First-principles data

HSE06 predicts that Ga vacancy (V_Ga) near the heterojunction of pseudomorphic Al₀.₂₅Ga₀.₇₅N with GaN(0001) (4.2 Å into the Al0.25Ga0.75N from interface 1, the Ga face, (0001), of GaN against Al0.25Ga0.75N, at a site bonded to 4 N) (remark: one site in one model; a broken-symmetry spin state; this method missed its lab check) has an effective U for charge state 0 of 0.71 eV. HSE06 predicts that near-interface N_O in an a-HfO₂/a-SiO₂ stack (0.7 Å into the amorphous HfO2 from interface 1, at a site bonded to 1 Hf + 1 Si) (remark: one site in one model; not converged with the cell's size; this method missed its lab check) has an effective U for charge state +2 of 1.38 eV and an effective U for charge state +1 of 0.72 eV. TASK predicts that O_i near the a-HfO₂/a-Al₂O₃ interface (4.4 Å into the amorphous HfO2 from interface 2, bonded to 1 Hf + 2 O at charge +2, bonded to 3 Hf at charge -2) (remark: one site in one model; the same calculation in HSE06 missed its lab check) has an effective U for charge state +1 of 0.92 eV. HSE06 predicts that substitutional Ga on the As site near the interface of Al₂O₃ on In₀.₅Ga₀.₅As(110) (9.1 Å into the In0.5Ga0.5As from interface 2, the lower (110) face of In0.5Ga0.5As against Al2O3, at a site bonded to 2 Ga + 2 In) (remark: one site in one model; this method missed its lab check) has an effective U for charge state +1 of 0.15 eV, an effective U for charge state 0 of 0.52 eV and an effective U for charge state -1 of 0.09 eV.